Simulation summary

## sp²-bonded a-BN, one He atom, at one supercell's bottleneck, ringed by 9 B and 9 N atoms and centred 2.19 Å from the nearest atom of the empty host, with a closest He–N contact of 2.30 Å
r2SCAN+rVV10 results
remark: not checked against measurements; the glass is a bond-switching model
activation energy of permeability (peak of the lowest-barrier path across the glass, gas-phase reference): 0.34 eV
energy barrier for diffusion along the easiest path through the glass (highest point minus lowest-energy site): 0.38 eV
change in the permeation barrier due to zero-point motion: 0.04 eV

## borophosphosilicate glass with a 3:2:14 molar ratio of boron to phosphorus to silicon (model composition Si₂₈B₆P₄O₇₅), one CH4 molecule, at the bottleneck in one glass model, encircled by 5 Si, 1 B, 1 P and 7 O atoms, centred 1.93 Å from the closest atom of the undistorted host, tightest contact 2.10 Å from guest H to host O
r2SCAN+rVV10 results
remark: not checked against measurements; the glass is a bond-switching model
activation energy of permeability (peak of the lowest-barrier path across the glass, gas-phase reference): 1.26 eV
energy barrier for diffusion along the easiest path through the glass (highest point minus lowest-energy site): 1.49 eV
change in the permeation barrier due to zero-point motion: 0.14 eV